Computed values

| Compound | Space group | Method | Reflectance at 450 nm [%] | Reflectance at 550 nm [%] | Reflectance at 633 nm [%] | Reflectance at 650 nm [%] |
|---|---|---|---|---|---|---|
| monoclinic Mg7In3 | C2/m, No. 12 | DFT-r2SCAN | 84 | 86 | 85 | 85 |